First-principles data

We ran rev-vdW-DF2 on H2 adsorbed on Si-terminated MnP-type RhSi(011) (axes b < a < c) precovered with 12.6 Si per nm² (1.58 nm² cell) (remark: the search may have missed a lower arrangement of the layer) and found that its H-H bond length within the adsorbate is 0.75 Å.